compound, symmetry, functional, volume [Å^3/atom]
CuAgV2O6, Immm, PET-MAD-S 1.6 (machine-learned potential), 9.8
Li2MgSiSe4, I-42m, LDA, 22.3